Simulation summary

When gaseous InMe(iBu) (name: isobutyl(methyl)indium) is calculated with G0W0@ωB97X-D3(BJ)//ωB97X-D3(BJ) (remark: not checked against measurements), the binding energy of occupied level 13, counted from the highest, with levels of like energy grouped is 18.4 eV, the binding energy of occupied level 14, counted from the highest, with levels of like energy grouped is 21.4 eV, the binding energy of occupied level 15, counted from the highest, with levels of like energy grouped is 22.3 eV, the binding energy of occupied level 16, counted from the highest, with levels of like energy grouped is 23.8 eV and the binding energy of occupied level 17, counted from the highest, with levels of like energy grouped is 25.2 eV.
We ran optB86b-vdW on the HfSSe/SnS$_{2}$ heterobilayer (HfSSe on top, ordered Se-Hf-S from the bottom) at the midpoint between the AbC AcB and AbC BaC stackings (stacking notation starts at the bottom, capitals mark anions, common in-plane lattice imposed on the layers) (remark: not checked against measurements; sensitive to the choice of valence shells) and found that its E$_{tot}$ − E$_{tot}$(AbC AcB stacking) is 10.95 meV per unit cell and its perpendicular distance between facing atomic planes of neighbouring layers is 3.148 angstrom.
When SiH$_{3}$CH$_{3}$* dissociation into SiH$_{2}$CH$_{3}$* and H* on the Si-terminated (112) surface of tetragonal MoSi$_{2}$ with 6.5 preadsorbed Br atoms per nm² (supercell area of 1.24 nm²) is calculated with r2SCAN+rVV10//rev-vdW-DF2 (remark: the same calculation in rev-vdW-DF2 missed its lab check on clean surfaces' barriers; the surface itself rearranges; the layer has a lower arrangement that the search missed; the layer rearranges into a higher form than its reference, and a lower one may exist), the activation energy from the adsorbed reactant is 1.13 eV.
We ran ωB97X-D3(BJ) on an intermediate of the gas-phase protolysis Ru(CH3)Cp(CO)2 + CH3OH → Ru(CH3O)Cp(CO)2 + CH4 (singlet, in which the incoming O or N is bound to a CO's carbon) and found that its entropy change from the isolated reactants at 298 K and 1 bar is -152.6 J/(mol K), its C–O distance for the extra bond between the two reactants is 1.38 angstrom, its C–O Mayer BO (additional inter-reactant bond) is 0.91 and its Σq_Hirshfeld (atoms of reactant 1) is -0.01 e.
When the reaction CH3CH2I* → CH2CH2I* + H* on Ru(0001) precovered with 9.8 CO per nm² (1.02 nm² cell) is calculated with harmonic transition-state theory on RPBE//rev-vdW-DF2 (remark: any barrier to entering the layer is left out; only an estimate, as no saddle converged; further bonds break past the saddle), the log10 of the reactive sticking coefficient at 300 °C, neglecting site blocking by the layer is -22.6.
We ran r2SCAN+rVV10 on antipolar Pbca-Hf$_{0.75}$Zr$_{0.25}$O$_{2}$ with 12.5% of the host cations replaced by gadolinium and 3.12% of the oxygen sites left vacant to compensate (cell and ions relaxed to zero stress, single Hf$_{21}$Zr$_{7}$Gd$_{4}$O$_{62}$ SQS cell) and found that its CN_eff(Gd) is 6.7, its average bond length of Gd is 2.315 angstrom, its CN_eff(Hf) is 6.6, its average bond length of Hf is 2.126 angstrom, its CN_eff(Zr) is 6.6 and its average bond length of Zr is 2.146 angstrom.
When the etch step (*C)2(*CH)CH + HF(g) → (*C)2(*CH)CF + H2(g) (HF replacing H) on diamond(100)-(2×1), with one H on each dimer atom (1.01 nm² cell) is calculated with r2SCAN+rVV10 (remark: this method missed its lab check on barriers), the energy barrier from the adsorbed reactants to the transition state is 3.92 eV, the barrier height relative to the separated reactants is 3.74 eV, the reverse barrier from the adsorbed products is 3.15 eV and the overall reaction barrier, taken as the greatest climb from any state to a later one on the energy profile including desorption is 3.92 eV.
When Co in an interstitial position in alpha-Al$_{2}$O$_{3}$ (R$\bar{3}$c, rhombohedral) (charge +2, spin 3/2, about Ci symmetry, nucleus: Al with 6 O at 1.82 to 1.99 Å and 1 Co at 2.25 Å, 2.25 Å from the atom with the most spin, mean of 2 alike) is calculated with HSE06 (remark: the isotropic part lacks core polarization), the isotropic component of the aluminum-27 hyperfine interaction is -5.72 MHz and the ²⁷Al dipolar hyperfine coupling b (A$_{∥}$ = a$_{iso}$ + 2b) is 1.19 MHz.
We ran r2SCAN+rVV10 on InMe3 adsorbed on amorphous Ta2O5 with 4.7 OH per nm² (not dissociated, surface concentration 0.79E14 cm-2) (remark: partly dissociated, with a bond stretched by over 18%; distant slab atoms move, so it may depend on the cell's size; one small patch, and a learned potential made the glass; the surface is metastable, as it has a lower form) and found that its sum of the net atomic Bader charges over the adsorbate is 0.20 e and its E$_{vac}$(after adsorption) − E$_{vac}$(before adsorption) is -0.11 eV.
When a Ge atom occupying an Al lattice site paired with H in an interstitial position in w-AlN (charge -1, spin 1/2, about Cs symmetry, nucleus: Ge with 1 H at 1.66 Å and 3 N at 2.01 to 2.10 Å, part of the defect and with the most spin) is calculated with HSE06 (remark: this charge is never the stable one; the isotropic part lacks core polarization), the ⁷³Ge A-tensor principal component with the smallest absolute value is -968 MHz, the germanium-73 hyperfine tensor eigenvalue with the middle absolute value is -969 MHz and the principal ⁷³Ge HFCC of greatest magnitude is -983 MHz.
We ran RPBE//rev-vdW-DF2 on the reaction O2* → 2 O* on Al/Cu-terminated η2-CuAl(001) (axes b < c < a) (remark: not checked against measurements) and found that its reaction energy with each species adsorbed separately is -3.79 eV.
When V_O near the interfaces of SiO$_{2}$ on polar-terminated GaN (1.2 Å into the amorphous SiO2 from interface 1, the Ga face, (0001), of GaN against SiO2, total charge 0, reaction: the O vacancy + H2 → 2 H on its cations) is calculated with HSE06 (remark: one path at one site in one model; not checked against measurements), the E$_{IS}$ − E(site⁰) − E(H$_{2}$, gas) is -0.07 eV, the E$_{TS}$ relative to neutral site + H$_{2}$(g) is 1.51 eV and the ΔE$_{FS}$ vs. neutral site + H$_{2}$(g) is -1.02 eV.